Formula, Space group, Theory, Modulus of rigidity (G) [GPa], Elastic modulus [GPa], Poisson ratio, ρ [g cm⁻³], Inverse volume compressibility [GPa], Universal anisotropy
tetragonal Al2CuPdLa, P4/nmm, r2SCAN meta-GGA, 32.1, 86.2, 0.34, 6.30, 92.4, 1.4